First-principles data

r2SCAN+rVV10//rev-vdW-DF2 predicts that the reaction Ru(C2H5)Cp(CO)2* + O* → Ru(cyclo[CCHCHCHCH])(C2H5)(CO)2* + OH* on Ru(10-15) (remark: the same calculation in rev-vdW-DF2 missed its lab check) has an Ea relative to separately adsorbed reactants of 1.39 eV.

r2SCAN+rVV10//rev-vdW-DF2 predicts that the reaction Mo((CH3)3CN)2(N(CH3)2)2* + O* → Mo((CH3)3CN)2(CH3NCH2)(N(CH3)2)* + OH* on Mo(321) (remark: the same calculation in rev-vdW-DF2 missed its lab check; only an estimate, as no saddle converged) has an Ea relative to separately adsorbed reactants of 1.06 eV.